Calculated properties

1. CsRb3Na2Li2Te4 [Fmm2]: DFT-r2SCAN mean atomic volume 36.1 Å³/atom
2. In7Te [Fm-3m], uniaxially strained by +0.75% along [110]: DFT-r2SCAN (remark: doubtful: the k-mesh, or the interpolation on it, may be too coarse) calculated density 6.942 g/cm³, mean NN distance 3.395 Å, minimum distance from In to its nearest neighbors 3.395 Å, maximum first-shell bond length around indium 3.426 Å, average Poisson strain -0.280 %